First-principles data

C22H18CuLu2N2O18 (space group P-1, #2), (01-1) face, terminated by H (out of CH), with 3 H (out of CH4), C, CH (out of CH4), C (out of CH) and H beneath, from the bulk band edges by HSE06 → ionization potential 6.43 eV
Zn4BeS5 (space group I-4m2, #119), (100) face, Zn4BeS5-terminated, with Zn4BeS5 beneath, from the bulk band edges by r2SCAN → ionization potential 6.32 eV
Ti3SnO8 (space group Immm, #71), (011) face, terminated by 2 O, with 2 Ti beneath, from the bulk band edges by r2SCAN → ionization potential 7.80 eV
Sr3Sc2O5Te (space group P4/mmm), (102) surface, ending in half a plane of Sr over O, from the bulk band edges by r2SCAN → ionization potential 3.38 eV
KSn2Cl5 (space group I4/mcm, #140), (101) face, terminated by a half layer of Cl, with Cl and Sn beneath, from the bulk band edges by HSE06 → ionization potential 6.90 eV
InGeS3 (space group C2/m, #12), (100) face, S-terminated, with S and InGe beneath, from the bulk band edges by r2SCAN+rVV10 → ionization potential 5.82 eV
BaTa2O6 (space group Pmma, #51), (001) face, terminated by 2 O, with Ta2O2 beneath, from the bulk band edges by HSE06 → ionization potential 7.41 eV
LiBa2Fe2N3 (space group C2/c, #15), (110) face, N-terminated, with Fe beneath, from the bulk band edges by r2SCAN → ionization potential 2.08 eV
La4Cu3MoO12 (space group P2_1/m, #11), (100) face, O-terminated, with Cu, MoO4 and 2 O beneath, from the bulk band edges by r2SCAN → ionization potential 6.25 eV
Tl3NbSe4 (space group I-43m, #217), (100) face, terminated by 2 Se, with Tl3Nb beneath, from the bulk band edges by r2SCAN+rVV10 → ionization potential 6.27 eV
Cd4BeS5 (space group I-4, #82), (210) face, S-terminated, with Cd4BeS3 beneath, from the bulk band edges by HSE06 → ionization potential 6.74 eV
Ba3TiO5 (space group I4/mcm), (112) surface, ending in half a plane of Ba over O, from the bulk band edges by r2SCAN → ionization potential 2.59 eV
Mg2Ge3O8 (space group C2/m, #12), (100) face, Mg-terminated, with 4 O beneath, from the bulk band edges by HSE06 → ionization potential 6.57 eV
NiSnTeO6 (space group P-31c, #163), (0001) face, Sn-terminated, with 3 O beneath, from the bulk band edges by r2SCAN+U → ionization potential 6.30 eV
Ca2MnHfO6 (space group P2_1/c, #14), (001) face, Ca2O2-terminated, with 2 O beneath, from the bulk band edges by HSE06 → ionization potential 5.40 eV
NH4AlF4 (space group P4_2/mbc, #135), (001) face, terminated by a half layer of H, with a half layer of N, a half layer of H and F beneath, from the bulk band edges by r2SCAN+rVV10 → ionization potential 6.41 eV
ZnInVF6 (space group C2), (001) surface, ending in half a plane of In over 3 F, from the bulk band edges by HSE06 → ionization potential 6.46 eV
Zn2Si2SbAs3 (space group C2, #5), (11-1) face, ZnSiSbAs-terminated, with ZnAs beneath, from the bulk band edges by HSE06 → ionization potential 5.20 eV
MgP4 (space group P21/c), (001) surface, ending in P over 2 P, from the bulk band edges by HSE06 → ionization potential 5.56 eV
Mg3Sn2O7 (space group Cmc2_1, #36), (110) face, O-terminated, with Mg and O beneath, from the bulk band edges by r2SCAN → ionization potential 7.13 eV
CuInSiTe4 (space group I-4, #82), (110) face, Te-terminated, with Si beneath, from the bulk band edges by HSE06 → ionization potential 5.58 eV
MoSi2O6 (space group C2/c, #15), (11-1) face, O-terminated, with Si beneath, from the bulk band edges by HSE06 → ionization potential 7.54 eV
Ba2YFe3O8 (space group P4/mmm, #123), (102) face, terminated by a half layer of FeO, with Ba beneath, from the bulk band edges by r2SCAN+U → ionization potential 4.58 eV
KMnF4·H2O (space group C2/c, #15), (10-1) face, H-terminated, with HO beneath, from the bulk band edges by r2SCAN+U → ionization potential 6.29 eV